Crystal	Symmetry	Method	Formation energy [eV per atom]
TaPdPt2	I4/mmm, no. 139	DFT (r2SCAN)	-0.72
Cs4AgPO4	P2_1/c, no. 14	DFT (r2SCAN)	-1.85